First-principles data

CaSe₃Sn₂ (space group No. 71), +1.5% shear deformation between [001] and [010] | DFT-LDA (remark: without LO-TO splitting) | highest zone-center phonon frequency 198 cm-1
AlGeP (space group No. 160) | SCAN+rVV10 | formation energy -0.4 eV/atom
Ag₂MgSnTe₄ (space group No. 82) | PET-MAD-S 1.6 (machine-learned potential) | formation energy -0.4 eV/atom
Al4SeS3 (space group Cm) | r2SCAN+D3(BJ) (remark: without LO-TO splitting) | highest zone-center phonon frequency 494 cm-1
MoPt₆Ti (space group No. 123) | DFT-LDA | net magnetic moment 0.0 μB/atom
ScAuCu (space group P4/mmm) | GGA-PBEsol | volume 16 Å³/atom
Cd₅MgTe₇Zn (space group No. 8), P = 1 GPa | HSE | computed band gap 1.9 eV
O₄Rb₄Ru (space group No. 12), +3.38% shear deformation between [100] and [010] | WC | net magnetic moment 0.2 μB/atom
Bi₂Se₆Sn₃ (space group No. 162) | HSEsol+SOC | density of states within about 0.4 eV of the Fermi level 0.135 states/eV per atom
Hf₂In₃Zr (space group No. 65) | r²SCAN | volume 22 Å³/atom
N₂WZn (space group No. 194) | GGA-PBEsol (remark: without LO-TO splitting) | highest zone-center phonon frequency 731 cm-1
Si5C3SnGe (space group Cm) | SevenNet-l3i5 (machine-learned potential) | volume 14 Å³/atom
GaN₆Sc₅ (space group No. 10) | DFT-LDA | volume 11 Å³/atom
Zr4InSiC2 (space group P-6m2) | SCAN+rVV10 (remark: doubtful: it includes the strain energy of another functional's geometry) | formation energy -0.9 eV/atom
Re₃Si₄ (space group No. 139), P = 4 GPa | GGA-PBEsol | volume 13 Å³/atom
Cu₃RbSSe (space group No. 156) | HSE | lowest optical phonon at the zone centre (negative if imaginary) 56.92 cm⁻¹